Computed values

We ran HSE06 on CeThTiN4 (space group Cmcm) and found that its calculated direct gap E_g^dir is 1.10 eV, its calculated fundamental gap including spin–orbit effects is 1.04 eV and its calculated lowest direct energy gap with spin–orbit effects is 1.04 eV.

We ran HSE06 on KNa₂MnCl₆ (space group P1) and found that its calculated direct gap E_g^dir is 1.83 eV.

When C₁₆H₁₅IN₂ (space group P-1) is calculated with HSE06, the calculated direct gap E_g^dir is 2.47 eV, the calculated fundamental gap including spin–orbit effects is 2.41 eV and the calculated lowest direct energy gap with spin–orbit effects is 2.46 eV.

We ran HSE06 on InTa2F11 (space group Ibam) and found that its calculated direct gap E_g^dir is 4.04 eV, its calculated fundamental gap including spin–orbit effects is 3.91 eV and its calculated lowest direct energy gap with spin–orbit effects is 3.92 eV.